According to r2SCAN+rVV10, a Nb-for-Ta substitution (Nb_{Ta}) in tetragonal Hf3Mn4Ta (No. 123) (substituted fraction x = 1/4) has a D(E) averaged from about 0.4 eV below to about 0.4 eV above EF of 0.873 states/eV per atom, a spin polarisation of the electronic states near the Fermi level of -60.87 %, a total magnetization of the cell of 9.264 μ_B and a maximum local spin moment of 1.555 μ_B.